When a single oxygen vacancy near the interface between (100)-oriented orthorhombic Hf0.5Zr0.5O2 and the amorphous SiO2 beneath it (depth 0.4 Å into o-Hf0.5Zr0.5O2 measured from interface 2, 1 Hf + 1 Zr coordination) is calculated with DFT-r2SCAN (remark: one site in one model; a metastable level in HSE06; the same calculation in HSE06 missed its lab check), the (+2/+1) charge transition level above the VBM of orthorhombic Hf0.5Zr0.5O2 is 3.83 eV and the (+1/0) charge transition level above the VBM of orthorhombic Hf0.5Zr0.5O2 is 3.75 eV.